a-SiO2 with 4.1 OH/nm², etch step (*O)3Si(OH) + HF(g) → (*O)2SiF(OH) + *OH (HF breaking the Si-O back bond), at a site where one Si atom starts bonded to O at 1.59, O at 1.61, O at 1.64, O at 1.65 Å, 1.45 nm² cell by ωB97M-V//r2SCAN+rVV10 with a CCSD(T) cluster correction (remark: r2SCAN+rVV10 missed its lab check on barriers; a higher saddle may lie on the way; one patch of a glass that a learned potential made; one site of one small amorphous model; the surface is metastable, as it has a lower form) => activation barrier relative to the adsorbed state 1.47 eV, relative energy of the transition state, with the separated reactants as zero 0.87 eV, reverse barrier 0.98 eV
α-AlF3(01-12) with one added AlF3 unit, ligand transfer F* + Hacac → acac* + HF, which hands acac to the added Al atom (originally bonded to 5 F), 1.92 nm² cell by r2SCAN+rVV10 (remark: the saddle may be that of another motion) => zero-point correction to the activation barrier from the adsorbed state -0.03 eV, ZPE(TS) − ZPE(separated reactants) 0.01 eV